Simulation summary

Q: What does HSE06 give for monoclinic Cd₂BaCs₂O₄(010) surface [C2/m] (4.0 Å thin film)?
A: The ionization potential is 3.8 eV.